r²SCAN+rVV10 gives KOH·2H2O (space group Pmm2, orthorhombic) a calculated density of 2.01 g/cm3, an energy relative to the most stable decomposition products of 38 meV per atom and a crystal binding energy relative to isolated atoms of 3.57 eV per atom.
HSE gives double perovskite Cs2AgGaBr6 (space group Fm-3m) a calculated lowest direct bandgap of 1.05 eV.
r²SCAN predicts that Ba7Mn16P16 (space group P4/mmm, tetragonal) has a volume of 21.1 Å³/atom.
GGA-PBE predicts that Lu7Ni3 (space group P6_3mc, hexagonal) has a total magnetic moment per atom of 0.08 μB per atom.
r²SCAN+rVV10 gives Sc2HfC2Cl2 (space group R-3m, rhombohedral) a formation energy per atom of -1.64 eV per atom.
r²SCAN gives GdPd7B (space group F-43m, cubic) a volume of 15.2 Å³/atom.
r²SCAN predicts that Ra2ScUO6 (space group Fm-3m, cubic) has a calculated density of 8.70 g/cm3 and a crystal binding energy relative to isolated atoms of 6.47 eV per atom.
GGA-PBE predicts that Na5AgO4 (space group Cmcm, orthorhombic) has a calculated density of 3.00 g/cm3, an energy relative to the most stable decomposition products of 146 meV per atom, a crystal binding energy relative to isolated atoms of 2.96 eV per atom and a DOS(E_F) of 0.49 per eV per atom.
r²SCAN gives CuAuO2 (space group P6_3/mmc, hexagonal) a total magnetic moment per atom of 0.42 μB per atom.
r²SCAN predicts that BaSn6 (space group Cmcm) has a calculated density of 5.88 g/cm3, an energy relative to the most stable decomposition products of 67 meV per atom, a crystal binding energy relative to isolated atoms of 3.32 eV per atom and a DOS(E_F) of 0.29 per eV per atom.
r²SCAN+rVV10 gives Cs2AgGaF6 (space group R-3m, rhombohedral) a calculated density of 5.28 g/cm3, an energy relative to the most stable decomposition products of 15 meV per atom and a crystal binding energy relative to isolated atoms of 4.04 eV per atom.
HSE gives WMoF6 (space group P4/mmm, tetragonal) a calculated lowest direct bandgap of 3.16 eV and a calculated density of 4.78 g/cm3.
GGA-PBE predicts that Mg4Pd (space group P4/nbm) has a total magnetic moment per atom of 0.00 μB per atom.
GGA-PBE predicts that TbIrAl4Si2 (space group P4/mmm, tetragonal) has a formation energy per atom of -0.56 eV per atom.
r²SCAN+U predicts that KMoO(PO4)Cl (space group P4/nmm) has a formation energy per atom of -2.25 eV per atom.
r²SCAN+U predicts that CaFeF6 (space group P-1) (remark: the magnetic order is undecided) has a total magnetic moment per atom of 0.50 μB per atom.